compound & symmetry & case & theory & remark & result & experimental value \\
\hline
tetragonal V3Se & No. 121 & keeping the V3S lattice & HSE06 & - & theoretical band gap 0.00 eV & - \\
trigonal In2Al4As3P3 & No. 156 & (0001) plane strained biaxially by +0.75% & HSE06 & - & volume per atom 23.6 Å³/atom & - \\
Ti2Ir2Zn & P4/mbm & on the lattice of Hf2Ir2Zn & TM & - & N(E) within ~0.2 eV of EF 0.815 states/eV per atom & - \\
trigonal CsKSeF6 & No. 149 & - & PBEsol & - & ΔHf -2.30 eV per atom & - \\
orthorhombic Cu2SnS2Te & No. 44 & - & PBEsol & without LO-TO splitting & highest optical phonon frequency at Γ 325 cm-1 & - \\
tetragonal Cd4MnS4Se & No. 82 & antiferromagnetic order between adjacent (001) planes & PBEsol & - & volume per atom 24.3 Å³/atom & - \\
rhombohedral Ga2B2N3P & No. 160 & - & r2SCAN+rVV10 & - & volume per atom 10.3 Å³/atom & - \\
R-Nb2O5 & No. 12 & - & vdW-DF3-opt1 & - & theoretical band gap 2.15 eV & Nb2O5 (phase not stated): band gap 3.4 eV (n-type) \\